DFT results

[r²SCAN ΔSCF on r²SCAN+rVV10 geometries] (101) surface of α-cristobalite SiO2 with a single-silanol density of 4.9 nm⁻², C atom (in a molecule with no bond to the surface; bonded to H and 2 O) of intact adsorbed HCOOH, coverage 0.61 per nm² (remark: its lab check passed, but had no case like this; less sure, as electrons probably drifted into a level that the hole pulls down): C 1s core ionization energy (relative to the vacuum level of the surface with no adsorbate, calibrated using one experimental peak) = 295.54 eV